Relaxed structures from a DFT study of these cases:
- bis(acetylacetonato)dicarbonylruthenium adsorbed on hydroxylated monoclinic ZrO2(-111), with 4.5 bridging OH per nm²
- the reaction Ru(acac)2(CO)2 → Ru(acac)(CO)2* + acac* (Ru(acac)2(CO)2 = bis(acetylacetonato)dicarbonylruthenium) on hydroxylated monoclinic ZrO2(-111), with 4.5 bridging OH per nm²
- the reaction Ru(acac)2(CO)2 → RuC12H14O6* (in which its C bonds to the surface's O; Ru(acac)2(CO)2 = bis(acetylacetonato)dicarbonylruthenium) on hydroxylated monoclinic ZrO2(-111), with 4.5 bridging OH per nm²
- the reaction Ru(acac)2(CO)2 → Ru(acac)2(CO)* + CO (Ru(acac)2(CO)2 = bis(acetylacetonato)dicarbonylruthenium) on hydroxylated monoclinic ZrO2(-111), with 4.5 bridging OH per nm²

They can include metastable forms and reference structures, such as a clean host or a free molecule. Learned potentials proposed many of the starting structures, and made any amorphous part.

A slab (C12H26O84RuZr36), relaxed in r2SCAN+rVV10 with the first 45 atoms held:
159
Lattice="11.9703 0 0 -4.9808 11.1149 0 0 0 32.5" pbc="T T F"
H 0.136 2.003 6.001
H 6.455 5.707 6.001
H 0.808 9.414 6
H 7.439 2.71 6.131
H 1.79 6.416 6.131
H -3.862 10.115 6.135
O -0.314 2.757 6.399
O 6.005 6.461 6.4
O 0.357 10.167 6.4
O 7.946 3.331 6.665
O 2.297 7.037 6.664
O -3.355 10.739 6.665
O 10.665 0.424 7.316
O 5.014 4.129 7.315
O -0.636 7.834 7.316
O 4.15 0.677 7.63
O 8.146 0.699 7.563
Zr 9.684 2.355 7.648
O -1.501 4.382 7.631
O 2.496 4.404 7.561
Zr 4.033 6.059 7.648
O -3.154 8.109 7.562
O 4.819 8.087 7.63
Zr -1.617 9.764 7.648
Zr 3.741 2.632 8.046
Zr -1.91 6.337 8.046
Zr 4.411 10.042 8.046
Zr 6.226 0.108 8.101
Zr 0.575 3.813 8.1
Zr 6.894 7.518 8.101
O 1.75 2.014 8.175
O 8.07 5.719 8.178
O 2.42 9.424 8.178
Zr 0.501 0.4 8.405
Zr 6.821 4.106 8.405
Zr 1.17 7.811 8.405
O 5.89 2.14 8.743
O 0.24 5.845 8.743
O 6.559 9.55 8.743
O -0.659 2.231 9.026
O 5.661 5.936 9.027
O 0.01 9.641 9.027
O 8.57 3.07 9.241
O 2.919 6.775 9.241
O -2.731 10.48 9.24
O 3.804 3.013 9.986
O -1.842 6.779 9.958
O 4.47 10.428 10.011
O 6.699 0.189 10.334
O 1.031 3.887 10.299
O 7.339 7.631 10.305
O 0.246 0.322 10.541
O 6.556 4.009 10.543
O 0.919 7.734 10.545
Zr 5.563 2.018 10.848
Zr -0.094 5.738 10.831
Zr 6.226 9.462 10.872
O 4.254 0.456 11.012
O -1.412 4.163 10.955
O 4.912 7.886 11.027
Zr -0.289 2.335 11.148
Zr 6.035 6.048 11.13
Zr 8.623 3.554 11.235
Zr 0.418 9.74 11.212
Zr 2.955 7.275 11.283
Zr -2.673 10.972 11.264
O 9.735 1.724 11.425
O 4.107 5.437 11.451
Zr -2.894 7.602 11.545
O -1.534 9.145 11.476
Zr 8.427 0.127 11.638
Zr 2.768 3.871 11.566
O 8.091 5.607 11.817
O 1.776 1.876 11.896
O 2.489 9.287 11.923
O 7.307 1.976 12.132
O 1.654 5.678 12.059
O -3.985 9.442 12.12
O 4.525 2.872 12.442
O -1.247 6.49 12.367
O 5.261 10.334 12.524
O -0.216 2.85 13.159
O 6.152 6.591 13.159
O 0.531 10.353 13.201
O 8.996 3.708 13.347
O 2.702 0.006 13.428
O 3.365 7.353 13.43
O 2.457 3.816 13.67
O -3.166 7.527 13.686
O 0.832 7.623 13.68
O 8.119 0.031 13.79
Zr 1.51 1.834 14.033
Zr 7.907 5.498 13.953
O 6.568 3.935 14.14
Zr 2.15 9.117 14.144
Zr 7.74 2.13 14.295
Zr 2.008 5.828 14.328
Zr -1.064 7.022 14.26
Zr 4.578 3.355 14.354
Zr -3.3 9.551 14.42
O 0.326 0.174 14.477
Zr 5.25 10.819 14.467
O 9.834 1.64 14.714
Zr -1.356 3.635 14.717
O 0.096 5.269 14.669
Zr 5.003 7.128 14.698
O 6.548 8.872 14.793
O -1.349 8.975 14.77
Zr -0.571 11.11 14.771
O 5.827 1.599 14.869
O 4.134 5.328 14.87
O 3.324 1.888 15.102
O -2.331 5.517 15.093
O 4.106 9.112 15.2
O 0.401 2.756 15.698
O 6.824 6.174 15.678
O 2.011 7.456 15.752
O 1.051 10.065 15.777
O 8.575 3.219 15.974
H 0.932 3.5 16.057
O -2.269 10.691 16.084
H 7.409 6.692 16.242
C 6.696 8.828 16.161
H 8.099 3.976 16.336
H 0.869 9.332 16.376
H 2.248 0.324 16.474
O 2.105 4.772 16.508
H 2.55 7.418 16.55
O 7.904 8.777 16.494
O 5.206 11.013 16.945
O 4.443 6.969 17.06
Ru 5.003 8.988 17.149
H -0.963 2.199 17.288
C 2.826 4.306 17.428
H 2.43 2.227 17.465
C 9.579 0.7 17.781
C 4.795 5.954 17.792
C 4.089 4.763 17.894
O 3.054 9.256 17.965
C 10.343 1.937 18.108
C 2.3 3.079 18.137
H 6.747 6.744 18.231
H 1.23 3.186 18.318
H 5.621 0.024 18.382
C 8.375 0.448 18.405
H 9.692 2.765 18.373
C 2.634 10.368 18.378
H 4.531 4.089 18.618
C 6.002 6.087 18.672
C 5.907 9.045 18.73
H 6.441 5.11 18.868
H 0.775 9.434 18.881
C 1.241 10.415 18.937
H 7.959 1.268 18.976
H 10.977 1.695 18.97
H 2.818 2.875 19.071
H 5.71 6.523 19.631
O 6.502 9.168 19.712
H 1.268 10.741 19.98

A slab (C12H26O84RuZr36), relaxed in r2SCAN+rVV10 with the first 45 atoms held:
159
Lattice="11.9703 0 0 -4.9808 11.1149 0 0 0 32.5" pbc="T T F"
H 0.136 2.003 6.001
H 6.455 5.707 6.001
H 0.808 9.414 6
H 7.439 2.71 6.131
H 1.79 6.416 6.131
H -3.862 10.115 6.135
O -0.314 2.757 6.399
O 6.005 6.461 6.4
O 0.357 10.167 6.4
O 7.946 3.331 6.665
O 2.297 7.037 6.664
O -3.355 10.739 6.665
O 10.665 0.424 7.316
O 5.014 4.129 7.315
O -0.636 7.834 7.316
O 4.15 0.677 7.63
O 8.146 0.699 7.563
Zr 9.684 2.355 7.648
O -1.501 4.382 7.631
O 2.496 4.404 7.561
Zr 4.033 6.059 7.648
O -3.154 8.109 7.562
O 4.819 8.087 7.63
Zr -1.617 9.764 7.648
Zr 3.741 2.632 8.046
Zr -1.91 6.337 8.046
Zr 4.411 10.042 8.046
Zr 6.226 0.108 8.101
Zr 0.575 3.813 8.1
Zr 6.894 7.518 8.101
O 1.75 2.014 8.175
O 8.07 5.719 8.178
O 2.42 9.424 8.178
Zr 0.501 0.4 8.405
Zr 6.821 4.106 8.405
Zr 1.17 7.811 8.405
O 5.89 2.14 8.743
O 0.24 5.845 8.743
O 6.559 9.55 8.743
O -0.659 2.231 9.026
O 5.661 5.936 9.027
O 0.01 9.641 9.027
O 8.57 3.07 9.241
O 2.919 6.775 9.241
O -2.731 10.48 9.24
O 3.811 3.046 9.961
O -1.856 6.731 9.984
O 4.472 10.429 10.009
O 6.696 0.193 10.319
O 1.021 3.9 10.295
O 7.348 7.605 10.334
O 0.234 0.31 10.541
O 6.569 4.014 10.546
O 0.924 7.749 10.544
Zr 5.566 2.023 10.831
Zr -0.095 5.75 10.832
Zr 6.21 9.447 10.887
O 4.237 0.457 10.953
O -1.4 4.177 11.035
O 4.912 7.87 11.009
Zr -0.276 2.332 11.144
Zr 6.053 6.024 11.195
Zr 0.387 9.768 11.157
Zr -2.681 10.966 11.244
Zr 8.622 3.568 11.284
Zr 2.975 7.272 11.253
O 9.757 1.738 11.43
O 4.103 5.424 11.449
O -1.558 9.144 11.438
Zr 2.76 3.864 11.536
Zr 8.471 0.162 11.627
Zr -2.897 7.567 11.593
O 1.769 1.876 11.848
O 8.131 5.575 11.908
O 2.458 9.319 11.915
O 7.312 1.965 12.09
O 1.645 5.711 12.074
O -4.003 9.42 12.125
O 4.415 2.766 12.379
O -1.106 6.617 12.422
O 5.227 10.301 12.533
O -0.197 2.797 13.185
O 6.135 6.631 13.181
O 0.459 10.343 13.176
O 3.344 7.345 13.368
O -2.345 11.088 13.391
O 9.058 3.614 13.465
O 2.456 3.787 13.651
O 6.456 3.918 13.67
O -3.21 7.482 13.7
O 8.222 0.195 13.789
Zr 1.543 1.774 14.006
Zr 2.168 9.239 14.018
Zr 7.82 5.435 14.105
O 0.951 7.66 14.235
Zr 7.606 2.2 14.266
Zr 4.553 3.309 14.275
Zr 2.17 5.829 14.283
Zr -1.065 7.065 14.337
Zr -3.55 9.509 14.32
O 0.228 0.199 14.364
Zr 5.264 10.633 14.575
Zr -1.129 3.803 14.701
O 0.219 5.315 14.743
Zr 4.986 7.259 14.735
O 5.778 1.597 14.804
O 4.207 5.241 14.796
O 6.478 8.902 14.824
O -1.458 9 14.762
Zr -0.695 11.004 14.773
O 3.953 9.125 15.046
O 3.318 1.782 15.095
O -2.273 5.546 15.063
O 9.67 1.644 15.404
O 0.537 2.698 15.642
O 6.657 6.257 15.729
O 1.085 10.083 15.722
O 7.631 3.755 15.779
O 2.947 6.829 16.023
O -2.63 10.564 16.029
H 6.524 5.478 16.286
H 1.641 10.676 16.253
H 1.858 0.173 16.431
H 2.456 7.569 16.397
H 8.311 3.838 16.458
H 0.547 2.569 16.594
C 9.827 2.134 16.67
O 10.177 3.358 16.694
O 5.355 10.537 16.985
H 4.699 8.15 17.293
H 5.249 1.238 17.412
H 6.42 7.65 17.36
O 7.604 0.603 17.712
C 6.064 9.728 17.726
C 5.657 8.297 17.794
H -0.187 10.734 18.01
Ru 9.58 1.024 18.198
C 5.305 0.554 18.26
H 2.325 1.364 18.466
C 7.149 10.154 18.466
C 6.746 0.302 18.621
O -0.375 1.342 18.621
C 0.454 0.389 18.735
H 5.536 8.01 18.842
H -4.177 9.399 18.897
H 4.784 0.994 19.11
C 1.814 0.774 19.234
C 9.09 2.463 19.187
H -2.556 11.016 19.452
O 8.793 3.405 19.786
O 4.411 10.737 19.83
C 2.039 10.874 19.873
H 1.721 1.408 20.117
C 3.298 10.468 20.36
H 1.18 10.649 20.491
H 3.859 8.7 21.399
C 3.357 9.645 21.617
H 2.374 9.44 22.035
H 3.968 10.165 22.357

A slab (C12H26O84RuZr36), relaxed in r2SCAN+rVV10 with the first 45 atoms held:
159
Lattice="11.9703 0 0 -4.9808 11.1149 0 0 0 32.5" pbc="T T F"
H 0.136 2.003 6.001
H 6.455 5.707 6.001
H 0.808 9.414 6
H 7.439 2.71 6.131
H 1.79 6.416 6.131
H -3.862 10.115 6.135
O -0.314 2.757 6.399
O 6.005 6.461 6.4
O 0.357 10.167 6.4
O 7.946 3.331 6.665
O 2.297 7.037 6.664
O -3.355 10.739 6.665
O 10.665 0.424 7.316
O 5.014 4.129 7.315
O -0.636 7.834 7.316
O 4.15 0.677 7.63
O 8.146 0.699 7.563
Zr 9.684 2.355 7.648
O -1.501 4.382 7.631
O 2.496 4.404 7.561
Zr 4.033 6.059 7.648
O -3.154 8.109 7.562
O 4.819 8.087 7.63
Zr -1.617 9.764 7.648
Zr 3.741 2.632 8.046
Zr -1.91 6.337 8.046
Zr 4.411 10.042 8.046
Zr 6.226 0.108 8.101
Zr 0.575 3.813 8.1
Zr 6.894 7.518 8.101
O 1.75 2.014 8.175
O 8.07 5.719 8.178
O 2.42 9.424 8.178
Zr 0.501 0.4 8.405
Zr 6.821 4.106 8.405
Zr 1.17 7.811 8.405
O 5.89 2.14 8.743
O 0.24 5.845 8.743
O 6.559 9.55 8.743
O -0.659 2.231 9.026
O 5.661 5.936 9.027
O 0.01 9.641 9.027
O 8.57 3.07 9.241
O 2.919 6.775 9.241
O -2.731 10.48 9.24
O 3.796 3.013 9.984
O -1.861 6.693 9.997
O 4.47 10.425 9.985
O 6.683 0.193 10.31
O 1.024 3.907 10.317
O 7.358 7.595 10.327
O 0.239 0.313 10.544
O 6.569 4.02 10.545
O 0.91 7.719 10.543
Zr 5.558 2.031 10.845
Zr -0.094 5.737 10.851
Zr 6.229 9.442 10.853
O 4.249 0.468 11.029
O 4.921 7.876 11.023
O -1.407 4.166 11.068
Zr -0.273 2.336 11.167
Zr 6.043 6.039 11.169
Zr 0.387 9.74 11.158
Zr 8.617 3.539 11.289
Zr 2.972 7.259 11.256
Zr -2.683 10.962 11.25
O 9.742 1.726 11.428
O 4.089 5.441 11.4
O -1.571 9.131 11.392
Zr 8.422 0.158 11.571
Zr 2.777 3.873 11.58
Zr -2.873 7.564 11.602
O 1.796 1.878 11.854
O 8.097 5.55 11.922
O 2.461 9.279 11.869
O 7.291 1.987 12.116
O 1.653 5.703 12.12
O -4.003 9.405 12.112
O 4.566 2.948 12.426
O 5.206 10.317 12.441
O -1.089 6.613 12.455
O -0.206 2.789 13.193
O 6.077 6.503 13.198
O 0.432 10.165 13.164
O 3.342 7.359 13.403
O -2.326 11.069 13.381
O 8.926 3.592 13.507
O 8.097 0.044 13.674
O 2.451 3.75 13.677
O -3.221 7.456 13.689
Zr 1.542 1.766 14.007
Zr 2.184 9.171 14.005
Zr 7.814 5.472 14.06
O 0.244 0.186 14.26
Zr 2.145 5.787 14.336
O 0.95 7.574 14.325
Zr -3.571 9.487 14.324
Zr 7.71 2.006 14.364
Zr 4.584 3.237 14.383
Zr -1.058 6.982 14.401
Zr 5.24 10.711 14.387
O 6.61 3.825 14.516
O 5.728 1.406 14.599
Zr -0.703 10.94 14.739
Zr -1.254 3.59 14.79
O 4.184 5.212 14.822
Zr 4.985 7.275 14.788
O -1.472 8.934 14.751
O 6.455 8.935 14.782
O 0.209 5.193 14.871
O 9.746 1.572 14.954
O -2.326 5.44 15.049
O 3.307 1.767 15.141
O 3.975 9.199 15.118
O 0.487 2.528 15.72
O 6.751 6.409 15.713
O 1.079 10.018 15.716
O -2.669 10.539 16.017
O 3.054 6.858 16.059
H 1.651 10.717 16.06
H 1.86 0.188 16.395
H 0.952 3.076 16.357
H 2.602 7.629 16.423
H 6.878 5.803 16.471
O 7.547 1.562 16.598
O 10.008 3.445 16.827
H 9.877 2.514 17.055
O -1.744 7.177 17.228
O 7.387 4.465 17.422
H 4.718 5.381 17.456
C 6.765 1.564 17.587
C -2.17 6.177 17.61
C 6.283 4.009 17.905
C 5.996 2.66 18.041
H 0.659 10.906 18.042
H 2.407 10.696 18.137
C 6.573 0.273 18.347
C 5.264 5.024 18.339
Ru 9.307 4.568 18.383
H 5.152 2.407 18.673
H 5.762 5.884 18.79
H 4.529 4.604 19.024
O 8.938 2.709 19.238
C -1.06 4.617 19.251
H 6.503 0.466 19.416
O -0.053 4.632 19.806
O 8.283 5.512 19.896
H 8.775 0.447 20.21
C 8.563 2.562 20.445
C 7.862 4.917 20.939
C 8.737 1.181 21.011
C 8.033 3.565 21.265
H 6.149 6.072 21.423
H 9.693 1.148 21.542
H 7.954 0.927 21.724
C 7.104 5.806 21.883
H 7.656 6.733 22.036
H 7.688 3.257 22.242
H 6.91 5.324 22.838

A slab (C12H26O84RuZr36), relaxed in r2SCAN+rVV10 with the first 45 atoms held:
159
Lattice="11.9703 0 0 -4.9808 11.1149 0 0 0 32.5" pbc="T T F"
H 0.136 2.003 6.001
H 6.455 5.707 6.001
H 0.808 9.414 6
H 7.439 2.71 6.131
H 1.79 6.416 6.131
H -3.862 10.115 6.135
O -0.314 2.757 6.399
O 6.005 6.461 6.4
O 0.357 10.167 6.4
O 7.946 3.331 6.665
O 2.297 7.037 6.664
O -3.355 10.739 6.665
O 10.665 0.424 7.316
O 5.014 4.129 7.315
O -0.636 7.834 7.316
O 4.15 0.677 7.63
O 8.146 0.699 7.563
Zr 9.684 2.355 7.648
O -1.501 4.382 7.631
O 2.496 4.404 7.561
Zr 4.033 6.059 7.648
O -3.154 8.109 7.562
O 4.819 8.087 7.63
Zr -1.617 9.764 7.648
Zr 3.741 2.632 8.046
Zr -1.91 6.337 8.046
Zr 4.411 10.042 8.046
Zr 6.226 0.108 8.101
Zr 0.575 3.813 8.1
Zr 6.894 7.518 8.101
O 1.75 2.014 8.175
O 8.07 5.719 8.178
O 2.42 9.424 8.178
Zr 0.501 0.4 8.405
Zr 6.821 4.106 8.405
Zr 1.17 7.811 8.405
O 5.89 2.14 8.743
O 0.24 5.845 8.743
O 6.559 9.55 8.743
O -0.659 2.231 9.026
O 5.661 5.936 9.027
O 0.01 9.641 9.027
O 8.57 3.07 9.241
O 2.919 6.775 9.241
O -2.731 10.48 9.24
O 3.796 3.013 9.992
O -1.849 6.719 9.986
O 4.466 10.425 9.985
O 6.681 0.198 10.316
O 1.04 3.898 10.321
O 7.354 7.607 10.315
O 0.243 0.316 10.544
O 6.559 4.02 10.548
O 0.912 7.724 10.546
Zr -0.084 5.733 10.842
Zr 6.231 9.441 10.841
Zr 5.556 2.036 10.852
O 4.243 0.463 11.013
O -1.402 4.169 11.006
O 4.915 7.875 11.01
Zr -0.282 2.341 11.169
Zr 6.035 6.048 11.18
Zr 0.386 9.751 11.165
Zr 8.619 3.558 11.258
Zr 2.972 7.263 11.265
Zr -2.682 10.965 11.261
O 9.743 1.728 11.417
O 4.092 5.43 11.423
O -1.558 9.135 11.421
Zr 8.422 0.163 11.577
Zr 2.782 3.858 11.597
Zr -2.876 7.568 11.577
O 1.776 1.87 11.891
O 8.1 5.582 11.871
O 2.443 9.29 11.878
O 7.304 1.992 12.106
O 1.656 5.699 12.114
O -4 9.406 12.107
O -1.105 6.582 12.436
O 5.208 10.303 12.428
O 4.533 2.871 12.461
O -0.227 2.837 13.197
O 6.101 6.552 13.202
O 0.44 10.248 13.196
O 9.003 3.661 13.391
O 3.348 7.385 13.4
O -2.312 11.057 13.403
O 8.095 0.05 13.684
O 2.437 3.747 13.705
O -3.189 7.459 13.678
Zr 1.528 1.778 14.027
Zr 7.851 5.483 14.01
Zr 2.196 9.189 14.014
O 6.586 3.864 14.204
O 0.265 0.184 14.272
Zr 7.756 2.085 14.319
Zr 2.121 5.796 14.31
O 0.935 7.595 14.254
Zr -3.541 9.487 14.32
Zr 4.602 3.268 14.413
Zr -1.048 6.962 14.372
Zr 5.264 10.676 14.363
O 4.182 5.245 14.742
O 9.833 1.519 14.805
Zr -1.352 3.538 14.781
Zr 4.989 7.266 14.827
O -1.461 8.92 14.825
O 6.502 8.91 14.808
Zr -0.68 10.943 14.782
O 5.852 1.478 14.88
O 0.192 5.203 14.879
O 3.324 1.744 15.117
O -2.325 5.463 15.118
O 3.984 9.18 15.111
O 6.728 6.218 15.689
O 0.393 2.569 15.774
O 1.063 9.975 15.779
O 8.628 3.141 16.037
O 2.974 6.823 16.029
O -2.687 10.523 16.059
H 0.905 3.237 16.243
H 1.57 10.671 16.213
H 1.831 0.171 16.427
H 8.179 3.899 16.428
H 2.537 7.592 16.415
H 7.153 6.492 16.514
H 5.958 10.161 16.921
O 5.059 3.88 17.027
H 4.359 10.928 17.298
H -2.229 6.559 17.414
H -2.392 8.339 17.382
C 5.223 4.842 17.641
O 5.372 7.882 17.576
C 5.13 10.232 17.63
C 4.601 8.859 17.916
C -2.394 7.448 18.024
O 7.504 6.391 18.341
H 0.905 6.867 18.59
C 3.379 8.7 18.556
H 5.548 10.634 18.56
C 8.26 7.349 18.734
H -1.58 7.574 18.738
H 2.754 9.577 18.659
Ru 5.51 6.228 18.848
C 2.865 7.488 19.053
O 3.502 6.407 19.251
C 1.407 7.412 19.396
H 0.954 8.397 19.477
C 7.966 8.289 19.725
H -3.226 9.007 19.942
C 5.774 4.928 20.138
H 1.263 6.844 20.315
O 5.729 7.699 20.29
C 6.775 8.407 20.447
O 5.945 4.143 20.955
H 5.728 10.002 21.387
C 6.662 9.453 21.517
H -4.467 10.142 21.516
H 6.607 8.96 22.491

A slab (C12H26O84RuZr36), relaxed in r2SCAN+rVV10 with the first 45 atoms held:
159
Lattice="11.9703 0 0 -4.9808 11.1149 0 0 0 32.5" pbc="T T F"
H 0.136 2.003 6.001
H 6.455 5.707 6.001
H 0.808 9.414 6
H 7.439 2.71 6.131
H 1.79 6.416 6.131
H -3.862 10.115 6.135
O -0.314 2.757 6.399
O 6.005 6.461 6.4
O 0.357 10.167 6.4
O 7.946 3.331 6.665
O 2.297 7.037 6.664
O -3.355 10.739 6.665
O 10.665 0.424 7.316
O 5.014 4.129 7.315
O -0.636 7.834 7.316
O 4.15 0.677 7.63
O 8.146 0.699 7.563
Zr 9.684 2.355 7.648
O -1.501 4.382 7.631
O 2.496 4.404 7.561
Zr 4.033 6.059 7.648
O -3.154 8.109 7.562
O 4.819 8.087 7.63
Zr -1.617 9.764 7.648
Zr 3.741 2.632 8.046
Zr -1.91 6.337 8.046
Zr 4.411 10.042 8.046
Zr 6.226 0.108 8.101
Zr 0.575 3.813 8.1
Zr 6.894 7.518 8.101
O 1.75 2.014 8.175
O 8.07 5.719 8.178
O 2.42 9.424 8.178
Zr 0.501 0.4 8.405
Zr 6.821 4.106 8.405
Zr 1.17 7.811 8.405
O 5.89 2.14 8.743
O 0.24 5.845 8.743
O 6.559 9.55 8.743
O -0.659 2.231 9.026
O 5.661 5.936 9.027
O 0.01 9.641 9.027
O 8.57 3.07 9.241
O 2.919 6.775 9.241
O -2.731 10.48 9.24
O 3.795 3.013 9.991
O -1.852 6.717 9.988
O 4.47 10.426 9.986
O 6.682 0.2 10.319
O 1.039 3.899 10.32
O 7.356 7.606 10.315
O 0.244 0.316 10.546
O 6.561 4.021 10.546
O 0.909 7.723 10.547
Zr -0.086 5.733 10.843
Zr 6.233 9.44 10.843
Zr 5.555 2.036 10.853
O 4.245 0.463 11.015
O -1.403 4.169 11.007
O 4.914 7.875 11.005
Zr -0.28 2.341 11.17
Zr 6.036 6.045 11.166
Zr 0.386 9.752 11.17
Zr 8.62 3.558 11.259
Zr 2.968 7.263 11.259
Zr -2.68 10.965 11.265
O 9.745 1.728 11.421
O 4.092 5.432 11.419
O -1.56 9.134 11.42
Zr 8.425 0.161 11.579
Zr 2.782 3.86 11.598
Zr -2.877 7.568 11.583
O 1.779 1.871 11.892
O 8.097 5.581 11.88
O 2.444 9.29 11.872
O 7.305 1.996 12.109
O 1.652 5.695 12.117
O -4 9.405 12.112
O -1.111 6.582 12.44
O 5.213 10.289 12.439
O 4.536 2.882 12.455
O -0.221 2.844 13.195
O 6.104 6.557 13.186
O 0.435 10.235 13.2
O 8.995 3.668 13.391
O 3.335 7.374 13.386
O -2.301 11.064 13.406
O 8.102 0.047 13.68
O 2.438 3.748 13.71
O -3.201 7.461 13.689
Zr 1.532 1.776 14.027
Zr 7.844 5.484 14.018
Zr 2.198 9.194 14.015
O 6.585 3.884 14.239
O 0.264 0.183 14.256
Zr 7.757 2.081 14.317
Zr 2.113 5.796 14.32
O 0.935 7.585 14.263
Zr -3.534 9.496 14.326
Zr 4.595 3.27 14.414
Zr -1.053 6.965 14.376
Zr 5.27 10.674 14.374
O 4.184 5.248 14.74
O 5.842 1.475 14.828
O 9.835 1.526 14.779
Zr -1.354 3.546 14.774
Zr 4.969 7.246 14.771
O -1.464 8.922 14.823
Zr -0.662 10.951 14.805
O 0.188 5.195 14.878
O 6.518 8.91 14.88
O 3.322 1.748 15.124
O -2.332 5.471 15.12
O 3.999 9.162 15.099
O 1.112 9.971 15.735
O 0.375 2.554 15.781
O 6.708 6.269 15.761
O 8.631 3.142 16.025
O 3.005 6.84 16.034
O -2.685 10.543 16.046
H 0.885 3.218 16.259
H 7.217 6.923 16.252
H 1.849 0.192 16.429
H 8.181 3.9 16.417
H 2.559 7.601 16.423
H 1.591 10.533 16.362
O 5.103 3.429 16.898
H 10.602 0.646 17.027
H 4.486 10.351 17.053
H -0.106 8.426 17.21
C 9.928 0.034 17.637
C 5.487 2.623 17.632
H -1.625 9.187 17.623
O 7.66 0.632 17.949
C -0.719 8.76 18.055
C 8.871 0.915 18.239
O 0.032 10.972 18.226
H 5.55 10.699 18.43
H -0.942 7.913 18.7
C 0.057 9.818 18.777
Ru 6.05 1.482 18.961
C 9.301 1.954 19.07
H 10.372 2.062 19.173
C 8.512 2.904 19.714
O 7.237 2.954 19.753
C 0.751 9.456 19.94
C 4.59 2.044 19.963
H 8.861 4.978 20.029
H 0.65 8.425 20.248
H -1.709 3.956 20.429
O 6.804 0.382 20.532
C 9.177 4.026 20.461
O 3.688 2.38 20.584
C 1.58 10.262 20.723
H 8.838 4.016 21.498
H 3.352 9.829 21.81
C 2.277 9.67 21.913
H 2.076 8.608 22.028
H 1.963 10.2 22.814

A slab (C12H26O84RuZr36), relaxed in r2SCAN+rVV10 with the first 45 atoms held:
159
Lattice="11.9703 0 0 -4.9808 11.1149 0 0 0 32.5" pbc="T T F"
H 0.136 2.003 6.001
H 6.455 5.707 6.001
H 0.808 9.414 6
H 7.439 2.71 6.131
H 1.79 6.416 6.131
H -3.862 10.115 6.135
O -0.314 2.757 6.399
O 6.005 6.461 6.4
O 0.357 10.167 6.4
O 7.946 3.331 6.665
O 2.297 7.037 6.664
O -3.355 10.739 6.665
O 10.665 0.424 7.316
O 5.014 4.129 7.315
O -0.636 7.834 7.316
O 4.15 0.677 7.63
O 8.146 0.699 7.563
Zr 9.684 2.355 7.648
O -1.501 4.382 7.631
O 2.496 4.404 7.561
Zr 4.033 6.059 7.648
O -3.154 8.109 7.562
O 4.819 8.087 7.63
Zr -1.617 9.764 7.648
Zr 3.741 2.632 8.046
Zr -1.91 6.337 8.046
Zr 4.411 10.042 8.046
Zr 6.226 0.108 8.101
Zr 0.575 3.813 8.1
Zr 6.894 7.518 8.101
O 1.75 2.014 8.175
O 8.07 5.719 8.178
O 2.42 9.424 8.178
Zr 0.501 0.4 8.405
Zr 6.821 4.106 8.405
Zr 1.17 7.811 8.405
O 5.89 2.14 8.743
O 0.24 5.845 8.743
O 6.559 9.55 8.743
O -0.659 2.231 9.026
O 5.661 5.936 9.027
O 0.01 9.641 9.027
O 8.57 3.07 9.241
O 2.919 6.775 9.241
O -2.731 10.48 9.24
O 3.794 2.997 9.993
O -1.845 6.726 9.982
O 4.462 10.424 9.99
O 6.684 0.199 10.32
O 1.038 3.892 10.321
O 7.347 7.604 10.31
O 0.246 0.319 10.544
O 6.56 4.014 10.545
O 0.909 7.723 10.542
Zr 5.564 2.029 10.847
Zr -0.086 5.733 10.85
Zr 6.213 9.449 10.854
O 4.243 0.462 11.03
O -1.403 4.175 11.007
O 4.916 7.872 11.031
Zr -0.28 2.339 11.174
Zr 6.037 6.039 11.167
Zr 0.397 9.746 11.151
Zr 8.621 3.563 11.258
Zr 2.968 7.252 11.258
Zr -2.68 10.965 11.272
O 9.742 1.739 11.41
O 4.084 5.421 11.403
O -1.552 9.142 11.439
Zr 8.44 0.162 11.603
Zr 2.775 3.855 11.594
Zr -2.876 7.563 11.557
O 1.776 1.857 11.91
O 8.099 5.588 11.868
O 2.456 9.28 11.871
O 7.308 1.997 12.121
O 1.648 5.696 12.109
O -3.999 9.401 12.085
O -1.114 6.598 12.438
O 4.551 2.883 12.451
O 5.217 10.332 12.453
O -0.218 2.855 13.194
O 6.079 6.466 13.191
O 0.472 10.27 13.172
O 8.979 3.696 13.39
O 3.338 7.347 13.389
O -2.347 11.045 13.482
O 8.082 0.037 13.704
O 2.447 3.754 13.691
O -3.204 7.454 13.663
Zr 7.832 5.481 14.024
Zr 2.224 9.175 14.012
Zr 1.497 1.784 14.06
O 0.919 7.612 14.229
O 0.279 0.141 14.347
Zr 7.786 2.096 14.316
O 6.589 3.875 14.314
Zr 2.093 5.788 14.326
Zr -3.594 9.429 14.274
Zr 4.588 3.26 14.392
Zr -1.066 7.009 14.377
Zr 5.251 10.672 14.44
O 6.425 8.825 14.643
O 9.822 1.556 14.685
Zr -0.586 10.967 14.733
Zr -1.348 3.578 14.783
O 0.16 5.249 14.819
O 4.178 5.206 14.818
Zr 4.962 7.241 14.772
O -1.507 9.004 14.848
O 5.848 1.482 14.873
O 3.316 1.738 15.116
O -2.338 5.504 15.118
O 3.97 9.154 15.127
O 0.361 2.616 15.706
O 1.099 9.955 15.745
O 6.716 6.303 15.769
O 8.709 3.142 16.034
O 2.961 6.842 16.027
H 7.228 6.932 16.29
H 1.622 10.557 16.284
H 8.269 3.897 16.442
H 2.511 7.604 16.41
O -3.536 9.637 16.45
H 0.63 2.472 16.634
H 2.133 4.094 16.838
O 5.6 10.94 16.906
O -1.757 10.847 16.961
C -3.08 10.479 17.242
H 3.455 0.498 17.521
H 3.745 4.314 17.575
C 11.447 0.046 17.658
C 2.711 4.026 17.76
O 1.444 2.093 18.136
C 2.575 2.651 18.338
H 2.284 4.754 18.456
Ru 0.923 0.189 18.731
C 3.645 2.095 19.056
H 4.548 2.688 19.101
O 7.537 9.447 19.492
O 2.637 0.124 19.927
C 3.605 0.934 19.857
H 6.144 7.299 20.05
O 0.017 1.13 20.392
C 6.846 9.247 20.543
H 0.146 10.697 20.475
H 5.621 1.292 20.571
C 4.796 0.596 20.708
H 7.651 7.319 20.949
C 6.67 7.789 20.872
C 11.369 0.49 21.29
C 6.266 10.207 21.379
H 4.49 0.599 21.756
H 6.118 7.636 21.796
H 10.151 2.129 21.893
H 5.703 9.826 22.22
C 10.739 1.339 22.361
H -0.441 1.827 22.936
H 10.112 0.764 23.039
